Calculated properties

| crystal | space group | functional | remark | result | observed |
|---|---|---|---|---|---|
| MgHgSn2P4 | #82 | r2SCAN, without spin-orbit coupling, averaged at 300 K, over all directions | - | mean hole mass 0.53 mₑ | - |
| bilayer of ScHCl | - | r2SCAN+rVV10 | - | work of separation 0.240 J/m²; shear stiffness 11.8 GPa/nm; gap between the layers' outermost nuclei 3.06 Å | - |
| trigonal samarium oxysulfide (0001) on a zircon-type zirconium silicate (100) substrate | - | r2SCAN+rVV10 with HSE06 band edges | 4f levels left out | valence offset (film less substrate) 1.92 eV; conduction offset (film less substrate) -0.641 eV | - |
| I4/mmm K2HgO2(101) on P42/mnm MgF2(100), fit 2 | - | r2SCAN+rVV10 with HSE06 band edges | - | valence offset (film less substrate) 4.47 eV; conduction offset (film less substrate) -1.87 eV | - |
| P-3m1 SiTe2(01-11) on Fm-3m TiN(100) | - | r2SCAN+rVV10 | - | work of separation 0.912 J/m²; shortest distance across 2.83 Å; contact potential 2.01 eV | - |
| Pnma SrIn2O4(100) on P63/mmc GaSe(0001) | - | r2SCAN+rVV10 | - | work of separation 0.303 J/m²; shortest distance across 3.14 Å; interface dipole -0.0241 eV | - |
| rhombohedral titanium(III) oxide (0001) grown on cubic cadmium selenide (110), fit 2 | - | r2SCAN+rVV10 | - | shortest distance across 2.42 Å; interface dipole -1.25 eV | - |
| rhombohedral sodium bismuthate (0001) grown on cubic silicon (110) | - | r2SCAN+rVV10 | - | work of separation 4.64 J/m²; shortest distance across 1.57 Å; interface dipole -1.54 eV | - |
| tetragonal Sr4P2O (101) grown on cubic strontium selenide (100), fit 2 | - | r2SCAN+rVV10 | - | work of separation 0.727 J/m²; shortest distance across 3.02 Å; interface dipole -0.341 eV | - |
| monoclinic SrBi2O4 (100) with a cubic tantalum carbide (100) overlayer | - | r2SCAN+rVV10 with HSE06 band edges | this method failed a lab check: a barrier's change between two metals on one substrate | electron barrier 0.578 eV; hole barrier 2.96 eV | - |
| strontium gallate (SrGa2O4) | #14 | hybrid DFT (HSE06) | - | calculated band gap 4.93 eV | SrGa2O4 (phase not stated): optical gap 4.7 eV (optical absorption) |
| niobium (110)/gallium telluride monolayer | - | r2SCAN+rVV10 | - | unrelaxed work of separation 1.34 J/m²; spacing 2.55 Å; work function of the contact 4.69 eV; change of vacuum level on adding the sheet -0.520 eV | - |